DFT results

VRuAs (No. 62)
functional: r²SCAN
mean spins with what they induce (V): 1.96 μB

ScCr2B4 (No. 71)
functional: r²SCAN
remark: With all its spins parallel, the crystal lies 99 meV per spin above this order in r2SCAN, which is far less than in the model. So its spins don't follow the model, and none of these values can be relied on
mean spins with what they induce (Cr): 2.01 μB

Ti4MnAl3 (P4/mmm)
functional: r²SCAN
mean spins with what they induce (Mn): 0.24 μB

CaSnVF6 (P-31c)
functional: r2SCAN+U
mean spins with what they induce (V): 3 μB